Task: estimate the optB88-vdW//rev-vdW-DF2 result for the decomposition of surface-bound NH3 to surface-bound NH2 and H on Mo(110) with 1.7 coadsorbed (CH3)3CN per nm² (slab cell with a surface area of 1.75 nm²) (remark: the same calculation in rev-vdW-DF2 missed its lab check on clean surfaces' barriers; the clean surface's cell may differ in width).
Answer: energy of the transition state less that on the clean surface, both relative to the gas 0.00 eV

Q: What does RPBE//rev-vdW-DF2 give for the reaction Cu(hfac)2* → Cu(hfac)* + hfac* on Al-terminated θ-CuAl2(001) precovered with 15.9 Al per nm² (1.83 nm² cell, hfac: hexafluoroacetylacetonate) (remark: it binds differently on the clean surface)?
A: The energy of the transition state less that on the clean surface, both relative to the gas is 0.73 eV.

Q: What does optB88-vdW//rev-vdW-DF2 give for the reaction Ru(cyclo[CCHCHCHCHCH])(chd)* → Ru(chd)* + cyclo[CCHCHCHCHCH]* on Ru(0001) precovered with 7.5 CO per nm² (1.59 nm² cell, chd: 1,3-cyclohexadiene) (remark: the same calculation in rev-vdW-DF2 missed its lab check on clean surfaces' barriers; the clean surface's cell may differ in width)?
A: The energy of the transition state less that on the clean surface, both relative to the gas is 0.78 eV.

Q: What does RPBE//rev-vdW-DF2 give for the cleavage of BH* to B* + H* on Ir(211) with a preadsorbed F adlayer of areal density 14.6 nm⁻² (slab cell with a surface area of 1.09 nm²) (remark: the layer has a lower arrangement that the search missed; the layer rearranges into a lower form than its reference; the clean surface's value is doubtful; the top lies below the separated reactants or products)?
A: The energy of the transition state less that on the clean surface, both relative to the gas is 1.38 eV.

Q: What does r²SCAN+rVV10//rev-vdW-DF2 give for the reaction Si3H8* → SiH3SiH2SiH2* + H* on Si-terminated tetragonal MoSi2(112) precovered with 12.1 O per nm² (1.24 nm² cell) (remark: the same calculation in rev-vdW-DF2 missed its lab check on clean surfaces' barriers; the layer has a lower arrangement that the search missed; the surface itself rearranges; may include a further rebuilding of the surface; the saddle is mainly another motion than the bond's breaking; it binds differently on the clean surface)?
A: The energy of the transition state less that on the clean surface, both relative to the gas is 0.09 eV.

Q: What does optB88-vdW//rev-vdW-DF2 give for the reaction HCl* + O* → OH* + Cl* on Ni/Si-terminated NiSi(111) precovered with 10.4 O per nm² (slab cell with a surface area of 1.16 nm²) (remark: the same calculation in rev-vdW-DF2 missed its lab check on clean surfaces' barriers; the layer has a lower arrangement that the search missed; the surface itself rearranges; the layer rearranges into a higher form than its reference, and a lower one may exist; the search may have missed a lower arrangement of the layer; may include a further rebuilding of the surface; it binds differently on the clean surface; the top lies below the separated reactants or products)?
A: The energy of the transition state less that on the clean surface, both relative to the gas is -0.69 eV.

Q: What does optB88-vdW//rev-vdW-DF2 give for the reaction AlH3(N(CH3)3)* → AlH3* + N(CH3)3* on Al/Ni-terminated NiAl(110) precovered with 2.4 acac per nm² (1.64 nm² cell, acac: acetylacetonate) (remark: the same calculation in rev-vdW-DF2 missed its lab check on clean surfaces' barriers; the clean surface's cell may differ in width; the clean surface's value is doubtful)?
A: The energy of the transition state less that on the clean surface, both relative to the gas is -0.28 eV.

Task: estimate the optB88-vdW//rev-vdW-DF2 result for SiBr2(ads) → SiBr(ads) + Br(ads) on TiSi2(111) (C54 phase, Si termination, Si precoverage 17.6 nm⁻²) (slab cell with a surface area of 1.36 nm²) (remark: the same calculation in rev-vdW-DF2 missed its lab check on clean surfaces' barriers; the layer has a lower arrangement that the search missed; the barrier may be far too high, as the path may not begin at the reactant's lowest pose; the surface itself rearranges; the layer rearranges into a lower form than its reference; the search may have missed a lower arrangement of the layer; the clean surface's value is doubtful).
Answer: energy of the transition state less that on the clean surface, both relative to the gas -0.99 eV

Q: What does RPBE//rev-vdW-DF2 give for the reaction Rh(C2H4)2(Cp)* → Rh(C2H4)(Cp)* + C2H4* on Rh(111) precovered with 1.3 (Cp) per nm² (slab cell with a surface area of 1.57 nm²)?
A: The energy of the transition state less that on the clean surface, both relative to the gas is -0.22 eV.

Q: What does rev-vdW-DF2 give for the reaction CH2CHCH2* → CH2CHCH* + H* on Co/Si-terminated CoSi(100) precovered with 13.7 Si per nm² (1.17 nm² cell) (remark: this method missed its lab check on clean surfaces' barriers; the barrier may be far too high, as the path may not begin at the reactant's lowest pose)?
A: The energy of the transition state less that on the clean surface, both relative to the gas is 0.50 eV.